Q: What does PBE give for the (11-20) surface of YScInN3 [P3m1] (10.1 Å film)?
A: The electron affinity is 2.72 eV.

Q: What does revPBE+D3(BJ) give for the cubic Li2S(111) surface (16.5 Å thick layer)?
A: The electron affinity is 0.81 eV.

Task: estimate the r2SCAN result for the SnZrS4(110) surface [#74] (7.6 Å thick layer).
Answer: electron affinity 5.12 eV

Q: What does PBE give for the ordered Hf0.5Ti0.5O2(001) surface [#13] (5.1 Å thick layer)?
A: The electron affinity is 3.27 eV.

Task: estimate the PBE+D3(BJ) result for the ordered AgCl0.5Br0.5(11-20) surface [#166] (5.9 Å thick layer).
Answer: electron affinity 4.53 eV

Task: estimate the LDA result for the Al2GaPAs2(100) surface [#44] (8.0 Å thick layer).
Answer: electron affinity 4.26 eV

Task: estimate the r²SCAN+D3(BJ) result for the (11-20) surface of In2PAs [P3m1] (8.4 Å film).
Answer: electron affinity 3.81 eV

Task: estimate the PBE result for the (11-20) surface of Sc2CSe [R3m] (5.7 Å film).
Answer: electron affinity 2.92 eV

Task: estimate the HSE06@PBE result for the (001) surface of rutile HfO2 [P42/mnm] (8.1 Å film).
Answer: electron affinity 1.70 eV
Measurements on HfO2 (phase not stated) find an electron affinity of 2.7 eV.

Q: What does HSE06@PBE give for the Si3Ge2Sn(010) surface [#44] (hydrogen-terminated film, 8.1 Å thick)?
A: The electron affinity is 3.23 eV.

Q: What does revPBE+D3(BJ) give for the neutral selenium vacancy (V_Se) in a sheet of ordered AlSe0.5S0.5 (36-atom host supercell) (remark: doubtful)?
A: The electron affinity is 4.26 eV.

Task: estimate the PBEsol result for the zinc blende GaP(110) surface [#216] (15.4 Å thick layer).
Answer: electron affinity 4.30 eV
When it is measured, the electron affinity is 3.45 eV (single crystal, (110) face, cleaved surface, approximate preliminary value, photoemission).

Task: estimate the HSE06@PBE result for an ultrathin sheet of ordered InSe0.5S0.5 [#160] (1-layer) (remark: doubtful).
Answer: electron affinity 4.06 eV

Q: What does PBE+D3(BJ) give for a sheet of Sb2STe2 [C2/m] (2 layers)?
A: The electron affinity is 4.46 eV.

Q: What does RPBE give for the (110) surface of BN [F-43m] (9.0 Å film)?
A: The electron affinity is 4.17 eV.
As measured, BN (cubic, F-43m) has an electron affinity of -0.3 eV.

Q: What does HSE06 give for a sheet of ScBi3Sb4Se4Te8 (remark: doubtful)?
A: The electron affinity is 4.45 eV.